## P-3m1 MgCl2(0001) on F-43m ZnS(110)
r2SCAN+rVV10 results
work of separation: 0.162 J/m²
shortest distance across: 3.37 Å
interface dipole: -0.0624 eV

## Ru(0001) on Y2SiO5(001) (X2 oxyorthosilicate structure)
r2SCAN+rVV10 results
spacing: 1.62 Å

## Ga₇Hg₄InO₁₆ (space group R3̄m, rhombohedral), carriers: electrons
HSE06 results
electron mass in HSE06, in the lightest direction: 0.20 mₑ
electron mass in HSE06, in the heaviest direction: 0.22 mₑ
assured density-of-states mass of the electrons in HSE06: 0.21 mₑ
complexity factor of the electrons in HSE06: 1
assured complexity factor of the electrons in HSE06: 1
least vertical distance from the electrons' band to the next, near its edge, in HSE06: 2.46 eV

## NaF(100) grown on GdVO₄(110)
r2SCAN+rVV10 with HSE06 band edges results
remark: 4f levels left out
valence offset (film less substrate): -1.76 eV
conduction offset (film less substrate): 2.61 eV

## SrF₂(111)/Ti(0001) interface
r2SCAN+rVV10 results
remark: this method failed a lab check: a work of adhesion's change between two substrates
work of separation: 0.790 J/m²
work of adhesion (at most twice the metal's surface energy): 0.793 J/m²
contact angle: 132 degrees

## PbS(100) grown on RbDyO₂(0001)
r2SCAN+rVV10 with HSE06 band edges results
remark: 4f levels left out
valence offset (film less substrate): -0.384 eV
conduction offset (film less substrate): -4.98 eV

## Fd-3m Ge(100) on F-43m GaSb(100)
r2SCAN+rVV10 results
work of separation: 1.37 J/m²
shortest distance across: 2.42 Å
interface dipole: 0.426 eV

## ZnCdSe (6.25% Zn)/Cd₀.₃₇₅Mg₀.₆₂₅Se₀.₅Te₀.₅, pseudomorphic on Zn₀.₁₂₅Cd₀.₈₇₅Se(001)
HSE06 with spin–orbit coupling results
electron barrier from the first layer into the second: 0.935 eV
hole barrier from the first layer into the second: -0.297 eV
calculated first layer's gap: 1.41 eV
calculated second layer's gap: 2.05 eV

## AgTaO3/K0.5Na0.5SbO3 on SrZr0.25Ti0.75O3(001)
a dielectric-dependent hybrid with spin–orbit coupling results
hole barrier from the first layer into the second: 0.978 eV
calculated first layer's gap: 3.28 eV
calculated second layer's gap: 2.21 eV

## ThRh₃(100) deposited on CaS(100)
r2SCAN+rVV10 with HSE06 band edges results
remark: this method failed a lab check: a barrier's change between two metals on one substrate
electron barrier: 0.320 eV
hole barrier: 3.08 eV

## PbS(100)/KAuO₂(010) stack
r2SCAN+rVV10 results
work of separation: 0.301 J/m²
shortest distance across: 3.29 Å
interface dipole: 1.08 eV

## CaI₂(0001) grown on Si₃Ge(110) [diamond structure (100)]
r2SCAN+rVV10 with HSE06 band edges results
valence offset (film less substrate): -2.43 eV
conduction offset (film less substrate): 1.03 eV

## AuW/amorphous HfO₂
r2SCAN with HSE06 band edges results
remark: a learned potential made the glass; doubtful
hole barrier: 3.38 eV

## Fm-3m Al(110) on Pn-3m SiC2N4(110)
r2SCAN+rVV10 with HSE06 band edges results
remark: this method failed a lab check: a barrier's change between two metals on one substrate
electron barrier: 2.52 eV
hole barrier: 3.05 eV

## TaO₂(110)/Ag₅SbS₄(110) stack
r2SCAN+rVV10 results
shortest distance across: 2.37 Å
interface dipole: -0.960 eV

## rock-salt ZrC (space group Fm-3m)
r2SCAN results
bulk modulus: 231 GPa
lab value: bulk modulus 206 GPa (298 K)